[SevenNet-0 (machine-learned potential)] AlO2PS2 [P1]: minimum optical phonon frequency ω_min at the Γ point (imaginary modes negative) = 98.98 cm⁻¹
[HSE06+BSE] orthorhombic vanadium pentoxide [Pmmn], -0.5% biaxial strain parallel to (001): electron–hole binding energy of the lowest direct excitonic state = 1.220 eV, lowest bright exciton energy = 2.983 eV
[HISS+SOC] Mg2Ta2O7 [Fd-3m]: calculated band-gap energy = 5.28 eV
[HSE06] BaGe3Pd [I4mm]: density of electronic states g(E) within roughly 0.2 eV on either side of the Fermi level = 0.320 states/eV per atom
[PBEsol] SSe3SnZn3 [Pmm2] (remark: doubtful): mean clamped-ion dielectric constant = 8.825, long-wavelength index of refraction (isotropic average) = 2.971
[LDA] Pb5S2Te3 [C2/m]: V/N = 28.8 Å³ per atom
[HSE06+BSE] BeO [P42/mnm], +1.5% biaxial strain in the (110) plane: electron–hole binding energy of the lowest direct excitonic state = 0.654 eV, lowest bright exciton energy = 8.247 eV, refractive index at 589 nm including excitonic effects = 1.744; vs measured: unstrained BeO (wurtzite, P63mc): exciton binding energy = 175 meV, refractive index = 1.73 (at 589 nm, 293 K)
[LDA] Ge2Se3Sn2Te [Pm] (remark: doubtful: it includes the strain energy of another functional's geometry): ΔHf = -0.22 eV per atom
[HSE06] CdRh2Zn3 [Cmmm]: minimum optical phonon frequency ω_min at the Γ point (imaginary modes negative) = 102.1 cm⁻¹
[HISS] CaIn4La [Imm2]: V/N = 27.8 Å³ per atom
[HSE06] BaGaMgSn2 [I-4m2]: ΔHf = -0.44 eV per atom
[MEAM (force field)] C2Si3 [Cm], +0.8% biaxial strain parallel to (001) (remark: doubtful: it relaxed to a cell whose proportions differ from the given one's by over 8%): minimum optical phonon frequency ω_min at the Γ point (imaginary modes negative) = -221.3 cm⁻¹
[PET-OMAD-S+D3(BJ) (machine-learned potential)] GaInSe6Zn3 [R3m] (remark: without LO-TO splitting): ω_max(Γ) = 271 cm⁻¹
[SevenNet-l3i5 (machine-learned potential)] Hf3Ru [Immm] (remark: without LO-TO splitting): ω_max(Γ) = 174 cm⁻¹
[r2SCAN] O7Sb2Zn2 [C2/m]: V/N = 14.2 Å³ per atom
[PBEsol] Pd2PtSc [P4/mmm]: bulk modulus K = 187 GPa